Simulation summary

formula & space group & system & theory & remark & initial-state Y 3d core-level binding energy shift relative to the pristine crystal for an atom 4.1 Å from the defect center (higher value of 2 inequivalent site types at that distance) [eV] \\
\hline
cubic Y2O3 & Ia-3 & Al on Y's site next to interstitial H, charge +1, on the Y site with 6 O at 2.25 to 2.33 Å & r2SCAN & such values missed their lab check, which had only other elements & 0.39 \\